DFT results

We ran HSE06 on r2SCAN geometries on an O atom (neighbours Ga at 1.81 Å (which has 4 O), In at 2.17 Å (5 O), In at 2.21 Å (6 O); 3.6 Å from the defect) at an O vacancy with one H 4.1 Å away (charge 0; as H on metal; the missing O was bonded to 2 In, 1 Ga and 1 Zn; the metals nearest to the vacant site are In at 1.9 Å, In at 2.1 Å, Zn at 2.2 Å, Ga at 3.3 Å and Ga at 3.4 Å) in amorphous InGaZnO4 (remark: a learned potential made the glass; it may ionize in a larger cell; this form is never the stable one in HSE06) and found that its s-channel spin population in the atom's projector augmented-wave sphere is 0.007 electrons and its np↑ − np↓ within the atomic PAW sphere is 0.056 electrons.